DFT results

Formula  System  Theory  Remark  Result
gaseous RhCp2  name: bis(cyclopentadienyl)rhodium  ωB97M-V//ωB97X-D3(BJ)  -  C(2p) character of the hole left by vertical ionisation 53 %; Rh(4d) character of the hole left by vertical ionisation 46 %; root-mean-square radius of the orbital emptied on vertical ionisation 2.0 Å
gaseous Si(iPr)Cl3  name: trichloro(isopropyl)silane  ωB97M-V//ωB97X-D3(BJ)  -  C(2p) character of the hole left by vertical ionisation 45 %; Cl(3p) character of the hole left by vertical ionisation 30 %; H(1s) character of the hole left by vertical ionisation 15 %; Si(3p) character of the hole left by vertical ionisation 5 %; root-mean-square radius of the orbital emptied on vertical ionisation 2.1 Å
gaseous InMe3(NCMe)  name: (acetonitrile)trimethylindium  ωB97M-V//ωB97X-D3(BJ)  -  C(2p) character of the hole left by vertical ionisation 76 %; In(5p) character of the hole left by vertical ionisation 10 %; H(1s) character of the hole left by vertical ionisation 5 %; C(2s) character of the hole left by vertical ionisation 5 %; root-mean-square radius of the orbital emptied on vertical ionisation 2.1 Å
gaseous In(CH2Ph)Cl2  name: (benzyl)dichloroindium  ωB97M-V//ωB97X-D3(BJ)  -  C(2p) character of the hole left by vertical ionisation 85 %; Cl(3p) character of the hole left by vertical ionisation 5 %; In(5s) character of the hole left by vertical ionisation 4 %; root-mean-square radius of the orbital emptied on vertical ionisation 2.4 Å
gaseous Zr(allyl)Cl3  name: (allyl)trichlorozirconium  ωB97M-V//ωB97X-D3(BJ)  -  C(2p) character of the hole left by vertical ionisation 67 %; Zr(4d) character of the hole left by vertical ionisation 15 %; Cl(3p) character of the hole left by vertical ionisation 15 %; root-mean-square radius of the orbital emptied on vertical ionisation 2.0 Å
gaseous MgCpH  name: (cyclopentadienyl)hydridomagnesium  ωB97M-V//ωB97X-D3(BJ)  -  C(2p) character of the hole left by vertical ionisation 98 %; root-mean-square radius of the orbital emptied on vertical ionisation 1.7 Å
gaseous GaHEt2  name: diethylhydridogallium  ωB97M-V//ωB97X-D3(BJ)  -  C(2p) character of the hole left by vertical ionisation 70 %; H(1s) character of the hole left by vertical ionisation 13 %; Ga(4p) character of the hole left by vertical ionisation 11 %; root-mean-square radius of the orbital emptied on vertical ionisation 2.1 Å
gaseous GaMe2(CH2SiMe3)  name: dimethyl(trimethylsilylmethyl)gallium  ωB97M-V//ωB97X-D3(BJ)  -  C(2p) character of the hole left by vertical ionisation 78 %; Ga(4p) character of the hole left by vertical ionisation 8 %; H(1s) character of the hole left by vertical ionisation 5 %; root-mean-square radius of the orbital emptied on vertical ionisation 2.2 Å
gaseous SnMe3F  name: fluorotrimethyltin  ωB97M-V//ωB97X-D3(BJ)  -  C(2p) character of the hole left by vertical ionisation 67 %; Sn(5p) character of the hole left by vertical ionisation 14 %; F(2p) character of the hole left by vertical ionisation 7 %; H(1s) character of the hole left by vertical ionisation 6 %; root-mean-square radius of the orbital emptied on vertical ionisation 2.0 Å
gaseous Ir(EtCp)2  name: bis(ethylcyclopentadienyl)iridium  ωB97M-V//ωB97X-D3(BJ)  -  C(2p) character of the hole left by vertical ionisation 50 %; Ir(5d) character of the hole left by vertical ionisation 44 %; Ir(6s) character of the hole left by vertical ionisation 5 %; root-mean-square radius of the orbital emptied on vertical ionisation 2.2 Å
gaseous PhNO2  name: nitrobenzene  ωB97M-V//ωB97X-D3(BJ)  -  C(2p) character of the hole left by vertical ionisation 97 %; root-mean-square radius of the orbital emptied on vertical ionisation 1.8 Å
gaseous WCp(CO)  name: carbonyl(cyclopentadienyl)tungsten  ωB97M-V//ωB97X-D3(BJ)  a ground state's spin is unsure  C(2p) character of the hole left by vertical ionisation 45 %; W(5d) character of the hole left by vertical ionisation 35 %; O(2p) character of the hole left by vertical ionisation 14 %; contribution from outside the free atoms' occupied shells to the orbital emptied by vertical ionisation 6 %; root-mean-square radius of the orbital emptied on vertical ionisation 2.0 Å